MACE-MPA-0 (machine-learned potential) run on NbHf2VO8 [C222] (remark: doubtful: the cell and its end members may not have kept one structure) finished: ΔH_mix relative to NbHf3O8 (C222) and NbV3O8 (C222) = -49.31 meV/atom